DFT results

double perovskite strontium aluminum tantalate (Fm-3m), interstitial Cu
functional: the study of a defect (r2SCAN, against HSE06's band edges)
defect formation energy at mid-gap under the most favorable growth conditions: 4.57 eV
E_f(Cu_i) at E_F = E_VBM + E_g/2 with μ_Cu at its elemental value: 4.57 eV

Na2MgSbBr (P-3m1), interstitial H
functional: the study of a defect (r2SCAN, against HSE06's band edges)
defect formation energy at mid-gap under the most favorable growth conditions: 0.80 eV